Calculated properties

HfZr2ZnP (Cmc21) | GGA-PBEsol | average distance between Hf and its 4 nearest neighbours: 2.643 Å